First-principles data

HfZrCN in R3m, +1.5% biaxial strain in the (0001) plane
functional: PBEsol
density of states N(E) averaged over approximately E_F ± 0.2 eV: 0.242 states/eV per atom
average v_F: 8.437 10⁵ m/s
ΔE vs. the undeformed cell: 8.834 meV atom⁻¹
average in-plane stress (σ_xx + σ_yy)/2 (tensile > 0): 7.789 GPa

PdAg3Sn4 in P2/m
functional: PBE
density of states N(E) averaged over approximately E_F ± 0.2 eV: 0.351 states/eV per atom

PbSi4C4Sn in Imm2, orthorhombic
functional: PBE+D3(BJ)
density of states N(E) averaged over approximately E_F ± 0.2 eV: 0.170 states/eV per atom

AgCu2Sn intermetallic in F-43m, cubic
functional: rev-vdW-DF2
density of states N(E) averaged over approximately E_F ± 0.2 eV: 0.235 states/eV per atom
average v_F: 11.22 10⁵ m/s